Calculated properties

Crystal, Space group, System, Functional, net spin moment [μ_B/atom]
Ir3Mn, Pm-3m, -, DFT (PBEsol), 0.5
GeMnRhRu, F-43m, -, hybrid DFT (HSE06), 1.1
Cu2FeGa4, I4/mmm, constrained to the FeCu2Al4 lattice, DFT (PBEsol), 0.0
VRuIr2O8, Immm, -, revTPSS, 0.1